Simulation summary

[BEEF-vdW on rev-vdW-DF2 geometries] hydrogen-terminated silicon (100) 2×1 surface with one hydrogen atom on every dimer atom, ordered monolayer of the alkene C14H12 (Si-H* + R-CH=CH2 → Si-CH2CH2R*, R = biphenyl-4-yl), 2-molecule cell, 3.38 molecules/nm² (remark: not checked against measurements): average reaction energy per adsorbate (uncoated surface and gas as reference, negative = favourable) = -1.60 eV
[B2GP-PLYP-D3(BJ)//ωB97X-D3(BJ)] gaseous TeMe, name: methyltellurium (remark: not checked against measurements): IE_v = 8.29 eV, first adiabatic ionization energy = 8.30 eV, E(neutral) − E(anion) with both at the neutral equilibrium geometry = 1.57 eV, adiabatic electron affinity (AEA) = 1.60 eV, vertical detachment energy (VDE) of the anion = 1.62 eV
[HSE06 on r2SCAN geometries] amorphous In-Ga-Zn oxide (In:Ga:Zn = 2:1:1), H atom (neighbours Ga at 1.76 Å (which has 4 O), In at 2.08 Å (5 O); nearest O at 2.53 and 2.58 Å) at interstitial H (charge -1; as H on metal; nearest metals Ga at 1.8 Å, In at 2.1 Å, Zn at 2.6 Å, Zn at 2.7 Å and In at 3.0 Å) (remark: such values missed their lab check, which had only other elements; a learned potential made the glass; usually not the lowest form at this charge): NQCC C_Q for ²H = 0.052 MHz, asymmetry ηQ of the quadrupole coupling tensor = 0.18
[r2SCAN] amorphous In-Ga-Zn oxide (In:Ga:Zn = 2:3:1), O atom (bonded to 1 In, 1 Ga and 2 Zn; 3.76 Å from the defect) at interstitial H (charge +1; as a hydroxyl; nearest metals Ga at 2.4 Å, Ga at 2.7 Å, In at 2.7 Å, Zn at 2.8 Å and Ga at 2.9 Å) (remark: not checked against measurements; a learned potential made the glass; without the cell's charged background, about 0.2 eV higher per unit of positive charge; with the core hole its sign may differ): initial-state contribution to the O 1s binding energy shift from the average over O atoms in the defect-free film = 0.27 eV, change in the atom's initial-state O 1s binding energy on introducing the defect = 0.07 eV
[PBEsol (partly with r2SCAN force constants) + T-matrix and Boltzmann transport] C in Fd-3m, interstitial Li, charge +1, no free-carrier scattering, 1e20 defects/cm³ (remark: the same calculation in r2SCAN missed its lab check on dopants that give free carriers; from a small supercell, whose images affect the defect strongly): κL reduction at 300 K = 43 %, additional thermal resistivity at 300 K = 0.32 m K/kW
[DD-PBE0] N dopant at the O site of amorphous Ga-Zn-O with cation ratio Ga:Zn = 2:1, O site originally coordinated by three Ga at 1.84, 1.86 and 1.87 Å, Fermi level at the CBM, relative to ½N2 and ½O2 (remark: a learned potential made the glass; not checked against measurements, and a related check on crystals missed; one site in one model): defect formation energy, q = +1 = 6.79 eV, defect formation energy, q = -1 = 2.39 eV
[TASK on r2SCAN geometries] Si (Fd-3m) with In on 3.12% of the Si sites (1.5×10²¹ cm⁻³), periodic array of neutral dopants, at the undoped r2SCAN lattice, no spin-orbit coupling (remark: the same calculation in HSE06 missed its lab check): conductivity effective mass of the undoped host with the same number of holes in the rigid-band model = 0.362 m_e, unscreened intraband plasma energy ħω_p of the dopant-free host with the Fermi level rigidly shifted to the same hole density = 2.43 eV
[TASK] H_i near the interface of Si0.75Ge0.25 pseudomorphically grown on Si(001), d = 4.1 Å into Si from interface 1, 2-fold Si coordination for q = +1, 1-fold for q = -1 (remark: one site in one model; a metastable level in HSE06; the same calculation in HSE06 missed its lab check): trap energy ET − EV for the 0/-1 transition, with respect to the Si0.75Ge0.25 valence band = 0.33 eV
[r2SCAN+rVV10] clean (111) surface of copper, reaction [C4H9S]* + HfCl4 → Cl* + [C4H9S]HfCl3 at a full inhibitor layer of butanethiol (bound by BuSH → C4H9S* + ½ H2; 6.1 per nm²), less one molecule per cell,, simulation cell cross-section 1.48 nm² (remark: not checked against measurements; the separated products may be too high): energy of the separated products relative to the separated reactants = 0.91 eV
[LDA] perovskite-type SrTiO3/CaTiO3 superlattice with (111) interfaces, 1 and 1 cation planes in turn, stress-free, space group Pmn21, pseudocubic axes a ≤ b ≤ c (remark: not checked against measurements; the cell is polar, so this may be a frozen ferroelectric's response; omits the quantum motion that keeps real SrTiO3 non-polar): ionic polarisation (point-charge model, formal valences) = 6.4 μC/cm²
[harmonic transition-state theory on r2SCAN+rVV10//rev-vdW-DF2] surface decomposition of SiH2I2* to SiHI2* + H* on the Si termination of NbSi2(10-12) (remark: the same calculation in rev-vdW-DF2 missed its lab check on barriers; it probably has a faster way to split; no saddle, as the path falls straight to the products; further bonds break past the saddle): log₁₀(k_−1/s⁻¹), reverse step, per site with θ = 1 for each reacting adsorbate, T = 300 °C = 10.5, common logarithm of the reaction probability per molecule striking the surface from the gas at 300 °C = 0.0
[HSE06] ZnO, substitutional carbon impurity at the oxygen site (C_O), charge +1, spin 3/2, about C3v symmetry, nucleus: Zn with 4 O at 1.96 to 1.98 Å, 3.8 Å from the atom with the most spin, mean of 3 alike (remark: this charge is never the stable one; the isotropic part lacks core polarization): isotropic hyperfine coupling constant of ⁶⁷Zn = -0.73 MHz, axial component (A∥ − A_iso)/2 of the ⁶⁷Zn hyperfine tensor = 0.06 MHz
[r2SCAN+rVV10] bare W(110), reaction [C8H20NSi]* + Hf(NMe2)4 → NMe2* + [C8H20NSi]Hf(NMe2)3* (Hf(NMe2)4 = tetrakis(dimethylamido)hafnium) at a full inhibitor layer of butyl(dimethylamino)dimethylsilane (bound by SiMe2(nBu)(NMe2) → SiC8H20N* + ½ H2; 2.0 per nm²), less one molecule per cell,, 1.48 nm² cell (remark: an unconfirmed saddle): Bader charge on the reacting W atom in the transition state = 0.26 e, Bader charge on the reacting Hf atom in the transition state = 2.39 e
[HSE06//r2SCAN+rVV10] HCl-dosed hydroxylated m-HfO2(001), 7.6 bridging OH/nm² before dosing and 5.7 HCl/nm² adsorbed, removal of one surface atom as HfCl4(g), 1.05 nm^2 surface supercell (remark: not checked against measurements; a rebuilt layer, which a real surface needn't reach; an upper bound): minimum removal energy over the sites sampled, any ligands coming from the surface = 2.16 eV
[rev-vdW-DF2] reaction of adsorbed acac with adsorbed O to give adsorbed CH3C(O)CHC(CH2)O and OH on Co(0001), acac: acetylacetonate (remark: the barrier may be too low, as DFT didn't follow the whole path): TS C···H distance (bond cleavage) = 1.50 Å, H-O bond length in the transition state (forming bond) = 1.15 Å, modulus of the imaginary harmonic frequency of the transition structure on a rigid slab = 1028 cm⁻¹, net Bader charge on the adsorbate in the activated complex = -1.85 e, ZPE correction to Ea,fwd = -0.15 eV
[vdW-DF2] H2O2 on TiN(111) terminated by a complete O layer in the following N positions, with H on one third of the O, intact molecule, surface coverage 1.08 nm^-2 (remark: not checked against measurements; an idealized termination; at best metastable, as a reacted form is lower in r2SCAN+rVV10): ΔE_ads (negative means binding) = -0.68 eV
[r2SCAN+rVV10//rev-vdW-DF2] NiSi in Pnma, (100) surface, outer planes as cut: Ni/Ni/Si/Si at depths of 0.0/0.1/1.0/1.7 Å, axes: 5.2 × 3.4 × 5.6 Å (remark: not checked against measurements): specific surface energy (at mid-range chemical potentials) = 3.11 J m⁻²
[RPBE ΔSCF on r2SCAN+rVV10 geometries] pristine ruthenium (0001) substrate, O atom (in C9H10O3Ru; bonded to C, and to Ru of the surface) of reacted tricarbonyl(2,3-dimethylbutadiene)ruthenium (split into C8H10O2Ru (on Ru) and CO (on Ru)), surface coverage 0.99 nm⁻² (remark: its lab check passed, but had no case like this; other products may be lower): O 1s binding energy (referenced to the Fermi level, calibrated to one measured line) = 530.62 eV
[scalar-relativistic MP2] pair of neutral F and Zn atoms in vacuum, lowest-lying state found, central collision (b = 0), energy in the centre-of-mass frame (remark: not checked against measurements): apsis of the collision at 1 eV = 1.356 Å, apsis of the collision at 3 eV = 1.301 Å, apsis of the collision at 10 eV = 1.184 Å, apsis of the collision at 30 eV = 1.025 Å, apsis of the collision at 100 eV = 0.808 Å, apsis of the collision at 300 eV = 0.592 Å
[HSE06 on r2SCAN geometries] amorphous In-Ga-Zn oxide (In:Ga:Zn = 2:2:1), Ga atom (bonded to 4 O; 2.58 Å from the defect) at interstitial H (charge -1; as a hydroxyl; nearest metals Ga at 2.6 Å, In at 2.6 Å, Ga at 2.6 Å, In at 2.7 Å and Ga at 3.1 Å) (remark: such values missed their lab check; a learned potential made the glass; it may ionize in a larger cell; metals trap two of the electrons, and in HSE06 such forms are almost never as stable as charge +1): ⁷¹Ga QCC (C_Q) = -32.9 MHz
[PBE0-D4//rev-vdW-DF2] sublimation Ti2(C4H11N)4(NtBu)2Cl4(s) → Ti2(C4H11N)4(NtBu)2Cl4(g) (C4H11N has SMILES CC(C)(C)N), molecular solid, P21/c, 2 f.u. per primitive cell (remark: the same calculation in rev-vdW-DF2 missed its lab check on differences between like compounds): E_sub (no ZPE or thermal corrections) = 176.4 kJ mol⁻¹, latent heat of sublimation at 298 K, estimated by subtracting 2RT from the static energy = 171.5 kJ mol⁻¹, D4 dispersion correction to the static sublimation energy = 181.7 kJ mol⁻¹
[PBEsol on rescaled r2SCAN geometries] CoSi2 in Fm-3m, self-supporting film (orientation (111), thickness 2.45 nm), 24 atomic planes, Si termination top and bottom, bulk-truncated d12(Si–Co) = 0.77 Å, 300 K, I ∥ [1-21] (remark: not checked against measurements): ballistic conductance per unit width at E − EF = -0.2 eV = 26.0 G₀/nm, ballistic conductance per unit width at E − EF = -0.1 eV = 24.0 G₀/nm, ballistic conductance per unit width at E − EF = +0.1 eV = 23.2 G₀/nm, ballistic conductance per unit width at E − EF = +0.2 eV = 20.7 G₀/nm
[ωB97X-D3(BJ)] gaseous c-C6H12, name: cyclohexane: net Hirshfeld charge on each CH2 fragment = 0.00 e
[PBEsol ΔSCF on r2SCAN+rVV10 geometries] (2×2) phase of fcc-site O on Ir(111) at 1/4 ML coverage, surface O atom (bonded to H, and to B of the adsorbate; 1.6 Å above the adsorbate-free surface's top heavy atom) beside reacted BH3 (split into B (on Ir and O), 2 × H (on Ir) and OH (with O from the slab, with no bond to the surface)), surface coverage 0.98 nm⁻² (remark: its lab check passed, but had no case like this; other products may be lower): O 1s binding energy (referenced to the Fermi level, calibrated to one measured line) = 531.93 eV